| formula | symmetry | system | theory | result |
|---|---|---|---|---|
| WMoPt2 | Pmm2 | - | MACE-MPA-0 (machine-learned potential) | minimum optical phonon frequency ω_min at the Γ point (imaginary modes negative) 81.26 cm^-1 |
| MgLa2Al | Fm-3m | fixed MgY2Al cell | PBEsol | minimum optical phonon frequency ω_min at the Γ point (imaginary modes negative) 144.2 cm^-1 |
| Zn7SeTe6 | R3m | - | PET-OMAD-S (machine-learned potential) | minimum optical phonon frequency ω_min at the Γ point (imaginary modes negative) 23.21 cm^-1; lattice thermal conductivity at 300 K, averaged over x, y and z 10.62 W/m-K; phonon thermal conductivity perpendicular to the c-axis at 300 K 10.72 W/m-K; lattice thermal conductivity in the c direction at 300 K 10.41 W/m-K; mean phonon thermal conductivity κ_ph at 300 K, excluding phonon-isotope scattering 10.95 W/m-K |
| Sn3HfO8 | Immm | - | r2SCAN | minimum optical phonon frequency ω_min at the Γ point (imaginary modes negative) 73.93 cm^-1; lattice thermal conductivity at 300 K, averaged over x, y and z 27.73 W/m-K; mean phonon thermal conductivity κ_ph at 300 K, excluding phonon-isotope scattering 28.56 W/m-K |